Task: estimate the r²SCAN result for neutral antisite Cr on the N sublattice (CrN) (site 1 of 2) in monoclinic WCrN2 (Cm) (32-atom cell) (remark: doubtful).
Answer: density of states within about 0.4 eV of the Fermi energy 0.382 states/eV per atom, spin polarisation in the vicinity of the Fermi level -2.97 %, net spin magnetization integrated over the cell 1.916 μB and maximum local spin moment 2.752 μB

Q: What does HSE06 give for trigonal NiCo2PdGe2 (P3m1) (remark: doubtful: it includes the strain energy of another functional's geometry)?
A: The heat of formation is -0.21 eV per atom.

Task: estimate the r²SCAN result for a Br-for-O substitution (BrO) (4-fold site) in fergusonite NbYO4 (C2/c) (1 in 16).
Answer: lattice constant a 7.251 angstrom, cell length b 11.14 angstrom, length of lattice vector c 5.215 angstrom, mean shortest interatomic distance from the doping site 2.685 angstrom and ΔV/V (per-atom volumes) 6.809 %

Q: What does PBEsol give for a neutral Co-on-Pt antisite (next to 4 Co, 6 Ni and 2 Pt) in Co2Pt3Ni4 (C2/m) (36-atom cell)?
A: The density of states within about 0.4 eV of the Fermi energy is 1.200 states/eV per atom, the spin polarisation in the vicinity of the Fermi level is -54.85 %, the net spin magnetization integrated over the cell is 31.41 μB and the maximum local spin moment is 1.874 μB.

Task: estimate the r2SCAN+rVV10 result for a Sn-for-Sb substitution (SnSb) (site 3 of 4) in monoclinic InNa3Sb2 (P21/c) (1 in 16).
Answer: energy of substitution 1.21 eV

Task: estimate the r²SCAN result for a (001)-oriented surface of tetragonal VTiGe (P4/nmm) (7.0 Å film).
Answer: workfunction 3.33 eV

Q: What does HISS give for a (010)-oriented surface of orthorhombic Cu3InO2 (Cmce) (11.0 Å film)?
A: The valence band maximum below the vacuum level is 5.41 eV.

Task: estimate the PBEsol result for a neutral Ga vacancy (site 1 of 2) in In3Ga2Al3N8 (Cmm2) (32-atom cell, from the pure elements) (remark: doubtful: the cell, or its vacuum, may be too small for this result).
Answer: formation energy E_f 6.01 eV

Task: estimate the r²SCAN result for a neutral vacancy on the O sublattice (VO) in rhombohedral Ti8C4NO3 (R-3m) (32-atom cell).
Answer: average nearest-neighbor outward relaxation at the defect site 0.005 angstrom and greatest distance moved by any host atom 0.040 angstrom

Task: estimate the HISS result for a (11-20)-oriented surface of hexagonal RuLa (P63/mmc) (7.3 Å film) (remark: doubtful: it includes the strain energy of another functional's geometry).
Answer: surface energy γ 1.29 J/m2

Q: What does HISS give for a neutral vacancy on the Pd sublattice (VPd) in cubic PdCo4Zr (F-43m) (24-atom cell)?
A: The density of states within about 0.4 eV of the Fermi energy is 0.329 states/eV per atom, the spin polarisation in the vicinity of the Fermi level is -9.86 %, the net spin magnetization integrated over the cell is 24.14 μB and the maximum local spin moment is 1.978 μB.

Q: What does PET-MAD-S 1.6 (machine-learned potential) give for a Ge-for-Al substitution (GeAl) (site 2 of 2) in tetragonal Al3AgLa12 (P4/mmm) (1 in 6)?
A: The energy of substitution is -0.67 eV.

Task: estimate the r²SCAN result for monoclinic GaAl3Ag8 (Cm).
Answer: density of states within about 0.4 eV of the Fermi energy 0.262 states/eV per atom and E_mix (ref. Ag2Al and Ag2Ga, both Cmmm) 2.906 meV/atom

Q: What does PBEsol give for hexagonal Co9Ir2Ru (P-6m2)?
A: The heat of formation is 0.09 eV per atom.

Task: estimate the r²SCAN result for orthorhombic Pb2AcNaSe3S (Imm2).
Answer: orientationally averaged effective hole mass (harmonic average) 0.280 m₀ and E_mix (ref. NaAcPb2S4 and NaAcPb2Se4, both I-4m2) 0.199 meV/atom

Task: estimate the r²SCAN result for a Cr-for-Li substitution (CrLi) in rhombohedral FeLa2LiO6 (R-3) (1 in 4) (remark: not the ground state).
Answer: lattice constant a 5.498 angstrom, length of lattice vector c 13.20 angstrom, mean distance between the dopant and its 6 nearest neighbours 1.913 angstrom and ΔV/V (per-atom volumes) 2.740 %

Q: What does PET-OMat-S (machine-learned potential) give for Zr4ZnInC2 (P-6m2)?
A: The bulk modulus B is 105 GPa.

Q: What does PBEsol give for a P-for-vanadium substitution (P_V) in zircon-type VScO4 (I41/amd) (1 in 6)?
A: The energy of substitution is -0.13 eV.

Task: estimate the WC result for a Sb-for-Cu substitution (SbCu) in orthorhombic PtCuCaO4 (Imma) (1 in 4).
Answer: net spin magnetization integrated over the cell 2.001 μB and maximum local spin moment 0.534 μB

Q: What does r2SCAN+SOC give for a neutral Mo vacancy in W2MoN3 (P1) (36-atom cell, from the pure elements) (remark: doubtful: it includes the strain energy of another functional's geometry)?
A: The formation energy E_f is -2.32 eV.

Task: estimate the HSE06 result for orthorhombic Bi2LaSb2 (Cmcm).
Answer: computed band gap 0.00 eV

Task: estimate the r²SCAN result for a Ni-for-Zn substitution (NiZn) in hexagonal ZnCu3 (P63/mmc) (1 in 6).
Answer: lattice constant a 5.110 angstrom, length of lattice vector c 4.175 angstrom, mean distance between the dopant and its 12 nearest neighbours 2.536 angstrom and ΔV/V (per-atom volumes) -1.121 %

Task: estimate the r²SCAN result for a Ge-for-Al substitution (Ge_Al) in cubic VAlO4 (F-43m) (1 in 8).
Answer: net spin magnetization integrated over the cell 1 μB and maximum local spin moment 0.198 μB

Task: estimate the PBEsol result for a neutral vacancy on the In sublattice (VIn) (site 1 of 5) in trigonal GaIn5As3Sb3 (P3m1) (36-atom cell, from the pure elements) (remark: doubtful).
Answer: formation energy E_f 1.44 eV